At the DD-RSH-CAM level, HfZrO4 (P-421m) shows a calculated Eg of 6.63 eV.

According to HSEsol, Cs2POF5 (No. 107) has a calculated Eg of 6.35 eV.

At the DFT-PBEsol level, NbMo2 (Cmmm) (on the lattice of WMo2) shows a calculated Eg of 0.00 eV.

According to B3LYP, YCuSnSe2S (No. 9) has a calculated Eg of 2.48 eV.